formula	system	functional	wavenumber of the lowest-lying optical phonon at the Brillouin zone centre (negative if imaginary) [cm-1]	relative permittivity εr (electronic contribution, averaged over directions)	static refractive index n(0) averaged over directions
double perovskite NaLa2TaO6	(010) in-plane biaxial strain of -0.8%	PBEsol	60.42	4.576	2.139